Calculated properties

formula & symmetry & functional & remark & ΔH_mix relative to Pb₂O₃ (P21/c) and Sn₂O₃ (P21/c) [meV per atom] \\
\hline
Sn5Pb3O12 & P1 & HISS & doubtful: it includes the strain energy of another functional's geometry & 72.48 \\